Simulation summary

compound & case & theory & remark & result \\
\hline
clean Ru(0001) & reaction Ru(EtCp)2 → C14H17Ru* + H* (by C-H scission; Ru(EtCp)2 = bis(ethylcyclopentadienyl)ruthenium) at a full inhibitor layer of (dimethylamino)dimethyl(octyl)silane (bound by SiMe2(nOct)(NMe2) → SiC12H28N* + ½ H2; 1.9 per nm²), less one molecule per cell,, 1.57 nm² cell & r²SCAN+rVV10 & the reference layer relaxed to a lower form & reacting C-H distance at the transition state 1.60 Å; reacting H-Ru distance at the transition state 1.66 Å; reacting C-Ru distance at the transition state 2.08 Å \\
clean W(110) & reaction Hf(NMe2)4 → C8H23HfN4* + H* (by C-H scission; Hf(NMe2)4 = tetrakis(dimethylamido)hafnium) at a full inhibitor layer of phenol (bound by phenol → C6H5O* + ½ H2; 2.7 per nm²), 1.48 nm² cell & r²SCAN+rVV10 & - & reacting C-H distance at the transition state 1.78 Å; reacting H-W distance at the transition state 1.97 Å; reacting C-W distance at the transition state 3.24 Å \\